Formula & Symmetry & Theory & Formation energy [eV/atom] \\
\hline
Mg3WN4 & I4/mmm & HSE06 hybrid DFT & -0.70 \\
K3Ta3O6(BO3)2 & P-62m & HSE06 hybrid DFT & -2.73 \\
BaPdS2 & Cmcm & rev-vdW-DF2 & -1.32 \\
K2NiP2 & Cmcm & r2SCANh & -0.61 \\
tetragonal CsAuI3 & I4/mmm & DFT (PBE) & -0.73 \\
NaCdBi & P-62m & r2SCAN meta-GGA & -0.31 \\
Mg3TeS2 & Cmc21 & r2SCAN+rVV10 & -1.42 \\
LiMgSbO4 & C2/m & r2SCAN meta-GGA & -2.15 \\